Task: estimate the RPBE result for Ti diffusion along the (11-24)[1-100] symmetric tilt grain boundary in hcp Ru (remark: the same calculation in r2SCAN missed its lab check).
Answer: Arrhenius activation energy for diffusion along [1-100], including any point-defect formation term 2.74 eV, Arrhenius activation energy for diffusion along [22-4-3], including any point-defect formation term 2.59 eV, change in diffusion activation energy from bulk to boundary (direction of lowest activation energy) -2.13 eV and activation energy in the easiest direction minus the bulk value, plus the segregation energy -2.51 eV

Task: estimate the r2SCAN meta-GGA result for intergranular diffusion of silicon along the Σ3(111)[1-10] symmetrical tilt boundary of bcc molybdenum (remark: this method missed its lab check).
Answer: Arrhenius activation energy for diffusion along [1-10], including any point-defect formation term 1.97 eV, Arrhenius activation energy for diffusion along [11-2], including any point-defect formation term 1.97 eV, change in diffusion activation energy from bulk to boundary (direction of lowest activation energy) -2.27 eV and activation energy in the easiest direction minus the bulk value, plus the segregation energy -3.23 eV

Task: estimate the r2SCAN meta-GGA result for S diffusion along the Σ3(112)[1-10] symmetric tilt GB in fcc Rh (remark: this method missed its lab check).
Answer: Arrhenius activation energy for diffusion along [1-10], including any point-defect formation term 0.75 eV, Arrhenius activation energy for diffusion along [11-1], including any point-defect formation term 2.23 eV, change in diffusion activation energy from bulk to boundary (direction of lowest activation energy) -1.42 eV and activation energy in the easiest direction minus the bulk value, plus the segregation energy -2.65 eV

Q: What does r2SCAN meta-GGA give for C diffusion along the fcc-Cu (001) Σ5 twist grain boundary (remark: this method missed its lab check)?
A: The Arrhenius activation energy for diffusion along [310], including any point-defect formation term is 0.70 eV.